DFT results

tetragonal C1 Ge2 Sn3 [I-4m2] by DFT (PBEsol) → C33 100.9 GPa, C44 42.04 GPa, isotropic Poisson ratio (VRH) 0.288, empirical-model Hv 5.025 GPa, v<sub>L</sub> (polycrystal) 4.333 km/s, polycrystalline transverse sound velocity 2.364 km/s
rhombohedral Ag5 In1 [R32] by DFT (PBEsol) → C33 185.9 GPa, C44 24.06 GPa, isotropic Poisson ratio (VRH) 0.384, v<sub>L</sub> (polycrystal) 3.756 km/s, polycrystalline transverse sound velocity 1.633 km/s, Θ<sub>D</sub> (elastic) 212.1 K
tetragonal Ba2 Cd1 F2 Te2 [P-4m2] by PBE0 → C33 49.05 GPa, C44 24.60 GPa, isotropic Poisson ratio (VRH) 0.285, v<sub>L</sub> (polycrystal) 3.476 km/s, polycrystalline transverse sound velocity 1.906 km/s, Θ<sub>D</sub> (elastic) 206.9 K
hexagonal As1 Bi1 Ca2 Cu2 [P-6m2] by DFT (PBEsol) → C33 64.68 GPa, C44 31.27 GPa, isotropic Poisson ratio (VRH) 0.254, v<sub>L</sub> (polycrystal) 4.075 km/s, polycrystalline transverse sound velocity 2.340 km/s, Θ<sub>D</sub> (elastic) 277.3 K